An O atom (in a molecule with no bond to the surface; bonded to C and Si; accepting an H bond from O) of intact adsorbed SiMe3(OMe) on amorphous SiO2 with 4.1 OH groups/nm² (coverage 0.69 per nm²) was studied in HSE06 ΔSCF on r²SCAN+rVV10 geometries (remark: not checked against measurements; one small patch, and a learned potential made the glass; the surface is metastable, as it has a lower form), where its core-level O 1s binding-energy shift (relative to O bonded to C and Si in gaseous SiMe3(OMe)) equals 0.10 eV. Within B2GP-PLYP-D3(BJ)//ωB97X-D3(BJ), Ru(CO)⁻ formation through loss of neutral NH3 in DEA to gaseous Ru(CO)(NH3) (remark: not checked against measurements; spin-contaminated) is found to have a thermochemical threshold at 0 K of 0.21 eV. Within HSE06, polar orthorhombic (Pca21) HfO2 with La on 6.25% of the cation sites and Mo on 3.12% of the cation sites (stress-free, one quasi-random Hf29La2MoO64 cell, single domain, axis 1 the long one and 3 along the polarization as counted from fluorite) (remark: not checked against measurements) is found to have a piezoelectric coefficient d33 of -2.1 pm/V, a piezoelectric coefficient d31 of -10.2 pm/V, a piezoelectric coefficient d32 of -1.8 pm/V, a piezoelectric coefficient d15 of -8.8 pm/V, a piezoelectric coefficient d24 of 5.1 pm/V and a clamped-film piezoelectric coefficient d33,f along c of -4.45 pm/V. Within transition-state theory on PBE0-D3(BJ), the gas-phase reaction PBr3 + H2O → PBr2(OH) + HBr (remark: not checked against measurements; the barrier from the reactants' complex may be much higher) is found to have a log10 of the pseudo-first-order rate constant in s⁻¹ at 100 Pa of co-reactant and 200 °C of -16.0, a log10 of the pseudo-first-order rate constant in s⁻¹ at 100 Pa of co-reactant and 300 °C of -12.7 and a log10 of the pseudo-first-order rate constant in s⁻¹ at 100 Pa of co-reactant and 400 °C of -10.4. Within rev-vdW-DF2 on r²SCAN+rVV10 geometries, V single atom on pristine 1T-phase ZrS2 monolayer, free-standing (remark: the same calculation in r2SCAN+rVV10 missed its lab check; may not be converged) is found to have an E_sheet + E_free atom − E_sheet+atom at the most stable site of 4.24 eV and an energy at the penetration transition state, referenced to the free atom of -2.00 eV. RhCl3* + Al* → RhCl2* + AlCl* on the Al/Rh-terminated RhAl(110) surface was studied in harmonic transition-state theory on rev-vdW-DF2 (remark: this method missed its lab check on barriers; no saddle was found on the path), where its log10 of the reverse rate coefficient in s⁻¹ per surface site at 300 °C, for unit coverages of the reacting species equals -1.9. The reaction HfCp(OMe)3 → C8H13HfO3* + H* (by C-H scission; HfCp(OMe)3 = (cyclopentadienyl)trimethoxohafnium) at a full inhibitor layer of aniline (bound by aniline → C6H6N* + ½ H2; 1.9 per nm²), less one molecule per cell, on bare Ru(0001) surface (1.57 nm² cell, gas at 10 Pa) was studied in transition-state theory on optB88-vdW//r²SCAN+rVV10 (remark: not checked against measurements; with estimated vibrations), where its Arrhenius activation energy of the surface reaction starting from the adsorbed state at 250 °C equals 0.52 eV, its base-10 logarithm of the unimolecular rate constant from the adsorbed state in s⁻¹ at 250 °C equals 8.1, its log10 of the reverse rate constant in s⁻¹ at 250 °C equals 3.1 and its log10 of the reaction probability per surface collision at 250 °C equals -0.1. a vacuum-separated HfO2 (-101) slab containing 6 cation layers and constructed from the monoclinic structure (space group P21/c) (bare) was studied in r²SCAN+rVV10 (remark: the same calculation in HSE06 missed its lab check; the k-mesh can miss a band edge), where its ionization energy from the bulk VBM averaged over both surfaces equals 6.82 eV. Within r²SCAN-D4//ωB97X-D3(BJ), gaseous TiCpCl (name: chloro(cyclopentadienyl)titanium) (remark: the singlet is spin-contaminated, so the true gap is probably about twice this) is found to have a ΔE_elec(singlet − triplet) of 0.36 eV. Within r2SCAN, aluminum (Al) (Fm-3m) (in biaxial tension in (111), equal strains in the plane, free along its normal) is found to have a M_biaxial (small-strain limit) of 172 GPa. Within ωB97M-V//ωB97X-D3(BJ), cleavage of the NbF3Cl–F bond in gas-phase NbF4Cl (remark: not checked against measurements) is found to have a bond dissociation energy at 0 K of 5.03 eV. Within r2SCAN, the amorphous form of Ta50C25N25 (without spin, neighbours within 0.45 Å of the summed covalent radii) (remark: a learned potential made the glass) is found to have an average C-C distance of 1.47 angstrom, a mean bond length between neighboring carbon and tantalum atoms of 2.25 angstrom, a mean bond length between neighboring nitrogen and tantalum atoms of 2.18 angstrom and an average Ta-Ta distance of 3.19 angstrom. the gas-phase reaction PCl2(SMe) → PCl2 + SMe was studied in a collision-limit estimate on ωB97M-V//PBE0-D3(BJ) (remark: not checked against measurements), where its upper-limit estimate of log10(k∞ / s⁻¹) at T = 200 °C equals -10.0, its upper-limit estimate of log10(k∞ / s⁻¹) at T = 300 °C equals -5.0 and its upper-limit estimate of log10(k∞ / s⁻¹) at T = 400 °C equals -1.5. Within PBE0-D3(BJ)//ωB97X-D3(BJ), gaseous RhI4 (name: rhodium tetraiodide) (remark: not checked against measurements) is found to have an IP_vert of 8.53 eV. Within r2SCAN, a vacancy–H defect pair (V_Si–H_i) in 4H-silicon carbide (4H polytype, charge -2, C1 but nearly Cs symmetry, local vibrational mode: the 2nd highest of 3, a bend or wag of H across its bond to C) is found to have a harmonic wavenumber of 1045 cm⁻¹ and a wavenumber ν̃ in the harmonic approximation (C-13 rather than C-12 at a site 1.10 Å away from the defect's H) of 1039 cm⁻¹. cubic Laves phase Al2La (Fd-3m) (r2SCAN structure) was studied in r2SCAN, where its ballistic-limit conductance per cross-sectional area, current crossing the (001) plane equals 0.455 ×10¹⁵ S/m², its ballistic-limit conductance per cross-sectional area, current crossing the (110) plane equals 0.449 ×10¹⁵ S/m² and its ballistic-limit conductance per cross-sectional area, current crossing the (111) plane equals 0.455 ×10¹⁵ S/m². A surface Al atom (bonded to 3 O, and to O of the adsorbate; 0.1 Å above the adsorbate-free surface's top heavy atom; one of 3 alike) beside intact adsorbed W(CO)6 on bare, unpassivated (0001) surface of the α polymorph of Al2O3 (coverage 0.73 per nm²) was studied in r²SCAN+rVV10, where its shortest Al–O bond length equals 1.69 angstrom, its longest Al-O bond distance equals 1.70 angstrom and its Al(surface)-O(adsorbate) bond distance equals 2.11 angstrom. Within ωB97X-D3(BJ), gaseous Ru(HCOO)Cp(CO)2 is found to have a μ of 6.09 D. the reaction AlH2Br* → AlH2* + Br* on Mo(110) was studied in harmonic transition-state theory on RPBE//rev-vdW-DF2 (remark: only an estimate, as no saddle converged), where its log10 of the forward rate constant in s⁻¹ at 200 °C equals 8.9, its log10 of the forward rate constant in s⁻¹ at 300 °C equals 9.7, its log10 of the forward rate constant in s⁻¹ at 400 °C equals 10.3, its log10 of the reverse rate coefficient in s⁻¹ per surface site at 300 °C, for unit coverages of the reacting species equals 8.2 and its log10 of the fraction of gas-phase collisions with the surface that lead to reaction at 300 °C equals 0.0. a regular Si-Si bond with added F near the interface of SiO2 on Si(001) (0.2 Å into the amorphous SiO2 from interface 2) was studied in r2SCAN (remark: one site in one model; not checked against measurements), where its fluorine binding energy referenced to the free atom for a Fermi level at the silicon valence band edge (positive when bound) equals 4.03 eV. An O atom (neighbours Zn at 1.84 Å (which has 3 O), Zn at 1.94 Å (5 O), In at 2.03 Å (6 O)) in a-InGaZnO4 cooled at a rate of 270 × 10¹² K/s (defect-free, quenched sample 3, 1 eV broadening, energy scale calibrated to ZnO's measured peak) was studied in r²SCAN with a full core hole (remark: not checked against measurements; a learned potential made the glass), where its O K-edge XAS peak cross-section (1st of 3 peaks) equals 0.88 Mb, its oxygen K-edge photoabsorption cross section at peak 2 of 3 equals 0.73 Mb and its oxygen K-edge X-ray absorption cross section at peak 3 of 3 equals 0.80 Mb. Within optB88-vdW//r²SCAN+rVV10, MoCl5 adsorbed on a full inhibitor layer of bis(dimethylamino)dimethylsilane (bound by SiMe2(NMe2)2 + 2 H* → SiC4H13N* + C2H7N; 2.0 per nm²) on a-WO3 with 4.1 OH/nm² (W native oxide model) (1.46 nm² cell) (remark: not checked against measurements; one patch of a glass that a learned potential made; other bonds change too) is found to have a molecular adsorption energy (negative if bound) of -0.84 eV. The metal atom (of those within 4 Å) whose 1s level changes most at an O vacancy (charge +2) in Ga-Zn-O in the amorphous phase (Ga:Zn at. ratio 1:5) was studied in HSE06 on r²SCAN geometries (remark: such values missed their lab check; a learned potential made the glass; some sites include a lasting rearrangement of the glass), where its ⁶⁷Zn QCC magnitude (C_Q), avg. of 7 sites where the metal is Zn equals 50.0 MHz, its minimum magnitude of the ⁶⁷Zn quadrupolar coupling constant C_Q over 7 sites where that atom is Zn equals 29.0 MHz, its largest absolute ⁶⁷Zn quadrupole coupling constant C_Q among 7 sites occupied by Zn equals 58.4 MHz and its standard deviation (1σ) of the magnitude of the ⁶⁷Zn quadrupolar coupling constant C_Q over 7 Zn sites equals 9.6 MHz. Within RPBE ΔSCF on r²SCAN+rVV10 geometries, an N atom (bonded to 2 C and Hf, and to Si of the surface; one of 3 alike) of intact adsorbed HfCp(NMe2)3 on clean Si-Co-Si trilayer-terminated CoSi2(111) (coverage 0.91 per nm²) (remark: its lab check passed, but had no case like this) is found to have a N 1s core-electron binding energy (CEBE) from EF on a scale anchored to one measured line of 399.12 eV.